Calculated properties

We ran r2SCAN+rVV10 on hexagonal AuSn(10-11) on top of cubic BaSnO3(100) and found that its smallest cross-interface atomic separation is 2.13 Å and its dipole-induced potential shift at the interface is 0.115 eV.
We ran r2SCAN+rVV10 on cubic LiCl(100) on top of cubic ZrO2(111) and found that its ideal work of separation (W_sep) is 0.413 J/m^2, its smallest cross-interface atomic separation is 1.95 Å and its dipole-induced potential shift at the interface is 0.0101 eV.
When YOs4Ge2 (P42/mnm) is calculated with PBEsol, the shear modulus G is 101 GPa and the modulus of elasticity is 266 GPa.
We ran r2SCAN+rVV10 on cubic CdSe(110) on top of rhombohedral RbLuSe2(10-14) and found that its ideal work of separation (W_sep) is 0.538 J/m^2, its smallest cross-interface atomic separation is 2.70 Å and its dipole-induced potential shift at the interface is 1.23 eV.
When the Ta2C(0001)/Ru(0001) interface is calculated with r2SCAN+rVV10, the separation work is 6.19 J/m^2, the work of adhesion (lesser of the work of separation and twice the metal surface energy) is 6.19 J/m^2, the equilibrium wetting angle θeq is 24.7 deg and the interface spacing is 2.26 Å.
We ran r2SCAN+rVV10 with HSE06 band edges on cubic MgS(100) on top of monoclinic HfS3(001) and found that its ΔEv (MgS relative to HfS3) is 0.843 eV and its ΔEc (MgS relative to HfS3) is 2.74 eV.
When orthorhombic Ni2Ge(100) on top of cubic SrO(100) is calculated with r2SCAN+rVV10, the smallest cross-interface atomic separation is 2.01 Å and the dipole-induced potential shift at the interface is 3.19 eV.
When Ge(100) contacted by Ru is calculated with r2SCAN, the specific interface energy γi is 1.02 J/m^2.